CoPdSbAs [Pmm2, No. 25], -2.4% biaxial strain in the (001) plane by WC -> D(E) averaged from about 0.2 eV below to about 0.2 eV above EF 0.580 states/eV per atom
CdHgS2 [P-4m2], +6.75% shear strain between [110] and [001] by Stillinger-Weber (force field) -> strain energy per atom 13.28 meV atom⁻¹, stress in shear 2.515 GPa
LiBaGaP2 [I-4m2, No. 119], -2% uniaxial strain along [001] by PBEsol -> cell parameter a 3.991 Å, c 12.81 Å, density 4.490 g/cm³, mean nearest-neighbor separation 2.629 Å, shortest Ba–X distance (X in the first shell) 3.335 Å, longest Ba–X distance (X = first-shell neighbor) 3.335 Å
Nb4NiSi [P4/mcc, No. 124] by PBE -> largest atomic spin magnetic moment 0.000 Bohr magnetons